Calculated properties

formula & symmetry & system & theory & remark & result \\
\hline
InAlB2Sb4 & Cm & - & GGA-PBEsol & - & unit-cell parameter a 14.01 Å; b 4.036 Å; unit-cell edge length c 7.027 Å; density ρ 5.513 g/cc; ⟨d_NN⟩ 2.404 Å; interaxial angle β in the conventional cell 99.61 deg \\
CdIn2S4 & I41/amd & - & GGA-PBE & - & unit-cell parameter a 7.793 Å; unit-cell edge length c 11.01 Å \\
SnGe3Si8 & P3m1 & neutral vacancy on the Si sublattice (V_Si) (site 6 of 8), 36-atom supercell, elemental reference states & GGA-PBE & doubtful & formation enthalpy 2.39 eV \\
TaWS2Se2 & P-6m2 & In replacing Ta (In_Ta), 1 out of 4 & PBE+D3(BJ) & - & unit-cell parameter a 3.328 Å; unit-cell edge length c 12.32 Å; average distance from the dopant site to its 6 nearest neighbors 2.592 Å; relative change in volume per atom 2.285 % \\